Simulation summary

r²SCAN run on Lu3SbO7 in Cmcm finished: calculated least direct gap = 3.70 eV